Simulation summary

## SiOCH, modeled as methylated amorphous SiO₂ with 2.8 Si-CH₃ and 1.4 OH per nm², reaction Ru(tmm)(CO)3 → Ru(tmm)(CO)2* + CO (Ru(tmm)(CO)3 = tricarbonyl(trimethylenemethane)ruthenium) at a full inhibitor layer of butyl(dimethylamino)dimethylsilane (bound by SiMe2(nBu)(NMe2) + H* → SiC6H15* + C2H7N; 0.7 per nm²), supercell area 1.45 nm², p_gas = 10 Pa
transition-state theory on optB88-vdW//r2SCAN+rVV10 results
remark: not checked against measurements; from a constrained structure, not a true saddle; one patch of a glass that a learned potential made; the slab may have a lower form; with estimated vibrations
Arrhenius activation energy E_a with the adsorbed state as initial state, T = 250 °C: 1.86 eV
log k (base 10, k in s⁻¹) for the surface reaction from the adsorbed state at 250 °C: -4.9
log10 k_r (reverse reaction, k_r in s⁻¹) at 250 °C: 12.8
log10 of the fraction of impinging molecules that react at 250 °C: -16.8